DFT results

Within r2SCAN+D3(BJ), a sheet of trigonal Zn2PBr (P3m1) (N = 4 layers) is found to have a mean distance to the nearest neighbour of 2.351 Å, a height between the outermost atoms of 24.21 Å and a mean spacing of the layers of 6.851 Å.